| crystal | case | method | theoretical energy band gap [eV] |
|---|---|---|---|
| Sb₂SeTe₂ | free-standing 2D crystal, two layers, turned 180°, Se over Te | HSE06 hybrid DFT | 0.60 |